{"formula": "TiCuAl₄(010) surface", "sg": "Amm2", "case": "5.9 Å thin film", "xc": "PBE", "mean distance to the nearest neighbour [Å]": 2.675, "distance between the film's outermost nuclei [Å]": 4.227, "shortest distance between two atoms [Å]": 2.556}
{"formula": "MnFeTe₂(11-20) surface", "sg": "P-3m1", "case": "6.1 Å thin film", "xc": "PBEsol", "mean distance to the nearest neighbour [Å]": 2.521, "distance between the film's outermost nuclei [Å]": 4.135, "shortest distance between two atoms [Å]": 2.441}